compound  space group  theory  result
C12H26N8O10Pt  No. 2  r²SCAN+rVV10  gap slope with pressure -96.7 meV/GPa; theoretical gap slope with log volume 1.46 eV; theoretical least direct gap slope with log volume 2.18 eV; hydrostatic bulk modulus 15.1 GPa
CeNi(PO4)2  No. 164  r²SCAN+U shifted to the HSE06 gap  refractive index at long wavelengths 2.01; electronic permittivity 4.04; refractive index at 589 nm 2.27; birefringence at long wavelengths 0.012; birefringence at 589 nm 0.076; onset of direct absorption at 1 per μm 2.36 eV